{"formula": "amorphous indium zinc oxide with an atomic In:Zn ratio of 1:1", "case": "In atom (neighbours O at 2.02, 2.12, 2.13, 2.17 and 2.23 Å; nearest metal In at 3.22 Å; 2.8 Å from the defect) at interstitial H (charge +1; as a hydroxyl; nearest metals In at 2.6 Å, In at 2.6 Å, In at 2.7 Å, In at 2.8 Å and In at 2.8 Å)", "xc": "r2SCAN ΔSCF", "remark": "not checked against measurements; a learned potential made the glass; includes a lasting rearrangement of the glass; without the cell's charged background, about 0.2 eV higher per unit of positive charge", "core-level In 3d binding-energy shift (relative to its element's mean in the defect-free film) [eV]": 0.27}
{"formula": "zinc-blende indium monoarsenide", "case": "interstitial Mo atom (Mo_i)", "xc": "r2SCAN+rVV10", "Bader charge of the Mo atom (defect charge +3) [e]": 0.75, "Bader charge of the Mo atom (defect charge +2) [e]": 0.64, "Bader charge of the Mo atom (defect charge +1) [e]": 0.50}
{"formula": "alpha-titanium", "sg": "P63/mmc", "case": "Ru–vacancy pair (v_Ti–Ru_Ti), lowest-energy state along the hop path", "xc": "DFT-PBEsol", "remark": "a rival form or path lies close; this method missed its lab check", "lowest principal value of the elastic dipole (positive if it expands the crystal) [eV]": -18.1, "middle principal value of the elastic dipole (positive if it expands the crystal) [eV]": -12.6, "highest principal value of the elastic dipole (positive if it expands the crystal) [eV]": 1.3}
{"formula": "antipolar o-Hf0.5Zr0.5O2 (Pbca) with 18.8% Fe cation substitution compensated by 4.69% vacancies on the O sublattice", "case": "fully relaxed Hf13Zr13Fe6O61 supercell, one special quasi-random structure", "xc": "HSE06 on r2SCAN+rVV10 geometries", "remark": "not checked against measurements", "highest filled level relative to the polar Pca21 phase's (aligned at the anions) [eV]": 0.00, "lowest empty level relative to the polar Pca21 phase's (aligned at the anions) [eV]": 0.04}
{"formula": "ZB gallium monoarsenide", "case": "Ti_i diffusion, path: the lowest for long-range travel, charge +2", "xc": "DFT-PBEsol", "remark": "the same calculation in r2SCAN missed its lab check", "migration volume (positive if pressure raises the barrier) [Å³]": 11.7, "slope of the migration barrier with tensile biaxial strain in the (001) plane (minimum over orientations) [meV/%]": -77, "slope of the migration barrier with tensile biaxial strain in the (001) plane (maximum over orientations) [meV/%]": -46, "slope of the migration barrier with tensile strain under uniaxial stress along [110] (minimum over orientations) [meV/%]": -38, "slope of the migration barrier with tensile strain under uniaxial stress along [110] (maximum over orientations) [meV/%]": -19}
{"formula": "amorphous Si3N4 with 4.3×10¹⁴ cm⁻² NH2 and 4.3×10¹⁴ cm⁻² NH", "case": "(3-aminopropyl)triethoxysilane adsorbed, 1.16 nm² surface unit cell", "xc": "transition-state theory on r2SCAN+rVV10", "remark": "not checked against measurements; crowded by its periodic images; one patch of a glass that a learned potential made; the slab has a lower form", "Arrhenius activation energy of molecular desorption (250 °C) [eV]": 1.24, "log10 of the prefactor of molecular desorption in s⁻¹ (250 °C)": 20.7, "log10 of the rate constant of molecular desorption in s⁻¹ (150 °C)": 5.8, "log10 of the rate constant of molecular desorption in s⁻¹ (250 °C)": 8.7, "log10 of the rate constant of molecular desorption in s⁻¹ (350 °C)": 10.6, "log10 of the rate constant of molecular desorption in s⁻¹ (450 °C)": 11.9}
{"formula": "gas-phase dissociative electron attachment e⁻ + SnMe2(SiH3) → SnMe2 + SiH3⁻", "xc": "CCSD(T)//ωB97X-D3(BJ)", "remark": "not checked against measurements", "thermochemical threshold energy at 0 K [eV]": 0.23}
{"formula": "Ti3B4", "sg": "Immm", "case": "averaged over orientations, single crystal with fully diffuse surfaces", "xc": "RPBE + a Boltzmann size-effect model", "remark": "not checked against measurements; its bulk resistivity comes from a calculation that missed its lab check", "thin-film resistivity at 295 K (5 nm thick) [μΩ cm]": 32.3, "thin-film resistivity at 295 K (10 nm thick) [μΩ cm]": 24.3, "thin-film resistivity at 295 K (20 nm thick) [μΩ cm]": 19.9, "thin-film resistivity at 295 K (50 nm thick) [μΩ cm]": 17.3}
{"formula": "wz-AlN:Zn,W with 6.25% Zn and 2.08% W as percentages of all cation sites", "case": "zero external stress, random alloy modelled by one Al44Zn3WN48 SQS, no domain walls", "xc": "DFT-HSE06", "remark": "not checked against measurements", "piezoelectric constant e33 [C/m²]": 1.53, "piezoelectric constant e31 [C/m²]": -0.60, "piezoelectric constant e15 [C/m²]": -0.30, "piezoelectric constant e31,f of a clamped film [C/m²]": -1.08}
{"formula": "clean (10-10) surface of AlN", "case": "recoil ejection of N from the surface, kick 50° from the outward normal at a random open azimuth to the N atom, which has 3 N-Al bonds to the surface and is outermost, 0.93 nm² cell at 0 K", "xc": "r2SCAN molecular dynamics", "remark": "not checked against measurements", "threshold recoil energy [eV]": 10.3, "ratio of the threshold recoil energy to the frozen-atom removal energy": 1.15}
{"formula": "osmium monosilicide (OsSi)", "sg": "Pm-3m", "case": "Si self-interstitial (Si_i)", "xc": "DFT-r2SCAN", "remark": "not checked against measurements; uses lower magnetic states in which it wasn't relaxed", "effective formation energy (stoichiometric crystal at 300 °C) [eV]": 6.79}
{"formula": "amorphous SiO2 with 4.1 Si-CH3 groups/nm²", "case": "MoOCl4 adsorbed, 1.45 nm² periodic slab, gas held at 10 Pa", "xc": "transition-state theory on optB88-vdW//r2SCAN+rVV10", "remark": "not checked against measurements; one patch of a glass that a learned potential made; the slab may have a lower form", "log10 of the equilibrium fractional coverage by the intact molecule, ignoring reactions (250 °C)": -5.8}
{"formula": "c-boron monophosphide", "case": "Be substitutional on B (Be_B), q = -1, defect density 1×10²⁰ cm⁻³, without phonon-carrier scattering", "xc": "r2SCAN + T-matrix and Boltzmann transport", "remark": "this method missed its lab check on dopants that give free carriers", "mean phonon-defect scattering rate (1.5 THz) [ns⁻¹]": 0.014, "mean phonon-defect scattering rate (2 THz) [ns⁻¹]": 0.044, "mean phonon-defect scattering rate (3 THz) [ns⁻¹]": 0.24, "mean phonon-defect scattering rate (4 THz) [ns⁻¹]": 0.82, "mean phonon-defect scattering rate (6 THz) [ns⁻¹]": 7.3, "mean phonon-defect scattering rate (8 THz) [ns⁻¹]": 42}
{"formula": "reaction Ru(EtCp)(dmpd)* → Ru(cyclo[C(CHCH3)CHCHCHCH])(dmpd)* + H* on Ru(10-11)", "case": "dmpd: 2,4-dimethylpentadienyl", "xc": "harmonic transition-state theory on RPBE//rev-vdW-DF2", "log10 of the reaction probability per collision from the gas (300 °C)": -12.9}
{"formula": "tetragonal (P42/nmc) Hf0.5Zr0.5O2 with Sc on 6.25% of the cation sites and compensating vacancies on 1.56% of the O sites", "case": "clamped to the polar phase's (001) plane at -3% biaxial strain, in its own lowest orientation, one quasi-random Hf15Zr15Sc2O63 cell", "xc": "DFT-r2SCAN", "remark": "the same calculation in r2SCAN+rVV10 missed its lab check", "energy relative to the polar Pca21 film [meV per formula unit]": 3.6}
{"formula": "gaseous PI", "case": "name: phosphorus monoiodide", "xc": "B2GP-PLYP-D3(BJ)//ωB97X-D3(BJ)", "remark": "not checked against measurements", "vertical ionization energy [eV]": 8.61, "adiabatic ionization energy [eV]": 8.57, "vertical electron affinity [eV]": 1.23, "adiabatic electron affinity [eV]": 1.36, "anion vertical detachment energy [eV]": 1.39}
{"formula": "ZrO2 (polar orthorhombic, No. 29) doped with Gd and Nb on 12.5% and 12.5% of the cation sites respectively", "case": "fully relaxed Zr24Gd4Nb4O64 supercell, one special quasi-random structure", "xc": "DFT (LDA)", "remark": "not checked against measurements", "lattice constant a [Å]": 5.229, "lattice constant b [Å]": 5.041, "lattice constant c [Å]": 5.058}
{"formula": "the reaction COOH* → CO* + OH* on Mo/Si-terminated tetragonal MoSi2(110)", "xc": "RPBE//rev-vdW-DF2", "remark": "not checked against measurements", "reaction energy (each species adsorbed separately) [eV]": -1.25}
{"formula": "isolated Cr atom on suspended single-layer h-BN containing a V_B, strained 4% biaxially in tension", "xc": "HSE06+rVV10 on r2SCAN+rVV10 geometries", "remark": "the same calculation in r2SCAN+rVV10 missed its lab check", "binding energy (at its deepest site, against the free atom, positive if bound) [eV]": 9.17, "energy relative to the free atom (at the transition state for passing through) [eV]": -8.54, "energy relative to an adatom on the pristine sheet (at its deepest site) [eV]": -8.96, "energy relative to an adatom on the pristine sheet (at the transition state for passing through) [eV]": -8.32}
{"formula": "amorphous In-Ga-Zn oxide (In:Ga:Zn = 1:3:2)", "case": "O atom (bonded to 2 Ga and 1 Zn; 2.84 Å from the defect) at an O vacancy holding one H (charge +1; as H on metal; the missing O was bonded to 3 Ga; nearest metals Ga at 1.7 Å, Ga at 2.0 Å, Ga at 2.2 Å, Ga at 3.5 Å and Ga at 3.5 Å)", "xc": "DFT-r2SCAN", "remark": "not checked against measurements; a learned potential made the glass; without the cell's charged background, about 0.2 eV higher per unit of positive charge; with the core hole its sign may differ", "initial-state O 1s binding-energy shift (relative to its element's mean in the defect-free film) [eV]": 0.04, "initial-state O 1s binding-energy shift (relative to the same atom without the defect) [eV]": 0.03}
{"formula": "zinc-blende Si0.5Ge0.5", "case": "Ni substitutional on Si (Ni_Si), ordered-alloy cell, N↑ − N↓ equivalent to 1 μB with defect charge +1 and 2 μB with defect charge 0", "xc": "DD-r2SCAN", "remark": "the same atoms are lower as another defect; the spin is unsure; other motions may carry the capture; such barriers missed their lab check, and real ones can be far lower", "Marcus capture barrier (hole capture at charge 0) [eV]": 0.00}
{"formula": "amorphous HfO2 on amorphous InGaZn4O7", "case": "model's only O atom bonded to two Ga, one In and one Zn in the amorphous InGaZn4O7 in a stack", "xc": "PBEsol on HSE06 geometries", "remark": "atoms' shifts narrowly missed their lab check; one small model of the interface", "initial-state O 1s binding-energy shift (relative to the mean line inside the amorphous InGaZn4O7) [eV]": -0.11}
{"formula": "dissociative electron attachment to gas-phase Ga(NCO)2 producing Ga(NCO)⁻ and NCO", "xc": "ωB97M-V//ωB97X-D3(BJ)", "remark": "not checked against measurements", "thermochemical threshold energy at 0 K [eV]": 1.65}
{"formula": "a shorted capacitor of polar (Pca21) ZrO2 (001) between Ti-ended TiN(111) electrodes", "case": "8 cation planes thick, rock-salt TiN strained to fit the film, abrupt single-domain model, polarization counted from cubic fluorite", "xc": "spin-polarized r2SCAN+rVV10 on geometries relaxed without spin", "remark": "the same calculation in HSE06 missed its lab check; a band edge is near the Fermi level in r2SCAN+rVV10, so carriers may spill into the film", "electron barrier (interface that the polarization points away from) [eV]": 0.81, "electron barrier (interface that the polarization points toward) [eV]": 0.24, "hole barrier (interface that the polarization points away from) [eV]": 3.63, "hole barrier (interface that the polarization points toward) [eV]": 4.20}
{"formula": "gas-phase dissociative electron attachment e⁻ + Ru(CO)2(CNMe) → Ru(CO)(CNMe)⁻ + CO", "case": "CNMe: methyl isocyanide", "xc": "CCSD(T)//ωB97X-D3(BJ)", "remark": "not checked against measurements", "thermochemical threshold energy at 0 K [eV]": 0.77}
{"formula": "gas-phase reaction SnMe(NMe2)3 + H2O → SnMe(NMe2)2(OH) + HNMe2", "xc": "transition-state theory on ωB97M-V//PBE0-D3(BJ)", "remark": "not checked against measurements; the barrier from the reactants' complex may be much higher", "log10 of the rate per molecule in s⁻¹ under 100 Pa of the co-reactant (200 °C)": 1.7, "log10 of the rate per molecule in s⁻¹ under 100 Pa of the co-reactant (300 °C)": 1.8, "log10 of the rate per molecule in s⁻¹ under 100 Pa of the co-reactant (400 °C)": 1.9}
{"formula": "gas-phase reaction Ru(C2H5)Cp(CO)2 + cyclo[NHSiH2NHSiH2] → Ru(NHSiH2NHSiH2CH2CH3)Cp(CO)2", "case": "second reactant: a molecular model of a silazane ring of two Si; surface modeled: silicon nitride", "xc": "ωB97M-V//ωB97X-D3(BJ)", "remark": "not checked against measurements; a structure keeps a stray imaginary mode", "reaction enthalpy at 298 K [kJ/mol]": -27.6, "Gibbs energy of reaction at 100 °C and 1 bar [kJ/mol]": 33.5, "Gibbs energy of reaction at 200 °C and 1 bar [kJ/mol]": 51.2, "Gibbs energy of reaction at 300 °C and 1 bar [kJ/mol]": 68.9, "Gibbs energy of reaction at 400 °C and 1 bar [kJ/mol]": 86.6}
{"formula": "the gas-phase dissociative electron attachment e⁻ + GaH3(AsH3) → GaH3⁻ + AsH3", "xc": "PBE0-D3(BJ)//ωB97X-D3(BJ)", "remark": "not checked against measurements", "thermochemical threshold energy at 0 K [eV]": 0.07}
{"formula": "Tc + W system (two neutral atoms in free space)", "case": "lowest-energy state found, with respect to the isolated atoms", "xc": "scalar-relativistic MP2", "remark": "not checked against measurements; lacks spin-orbit coupling, which matters here; less sure, as one determinant describes the pair poorly; far from CCSD(T), as second order isn't enough", "interaction energy (1.8 Å apart) [eV]": -7.078}
{"formula": "fluorine adatom on the (111) surface of iridium", "xc": "optB88-vdW//rev-vdW-DF2", "remark": "the same calculation in rev-vdW-DF2 missed its lab check", "adsorption energy (negative if bound) [eV]": -3.62, "formation energy (against HF(g) and H2(g)) [eV]": 0.18}
{"formula": "ordered Hf0.5Zr0.5O2", "sg": "Pc", "case": "W substitutional on Hf (W_Hf), spin magnetic moments of 1 and 0 μB in charge states -3 and -4, respectively", "xc": "DFT-r2SCAN", "remark": "a lower electronic state was found; one charge would lose its carrier to a band; the host also self-traps holes; such values missed their lab check", "emission width at 0 K (hole capture at charge -4) [eV]": 0.40}
{"formula": "interfacial S at coincident Cu(111)/3C-SiC(-1-1-1) (C-terminated)", "case": "1 solute per 0.72 nm², 13:9 surface unit cell match, twist angle 13.9°, SiC strain -1.4% and -1.4%", "xc": "DFT-r2SCAN", "remark": "this method missed its lab check; an idealized interface, with no sites tried inside the SiC; includes a transfer of charge that parted faces wouldn't have", "Rice-Wang change in the work of separation per solute atom (negative if embrittling) (solute on the SiC fracture surface) [eV]": -0.51, "change in the work of separation per area (solute on the SiC fracture surface) [J/m²]": -0.11}